Calculated properties

crystal; case; functional; remark; ΔE_seg of the lowest-energy segregation site vs. the most stable bulk Cu site (negative = favourable) [eV]
O-containing symmetric tilt CSL boundary Σ13 (510)[001] in fcc-Cu; 1.02 solute atoms/nm²; RPBE; the same calculation in r2SCAN missed its lab check; -1.13